{"formula": "YSnF7", "sg": "#14", "xc": "DFT (r2SCAN)", "Y-projected mean phonon frequency [cm⁻¹]": 201, "Sn-projected mean phonon frequency [cm⁻¹]": 230, "F-projected mean phonon frequency [cm⁻¹]": 298}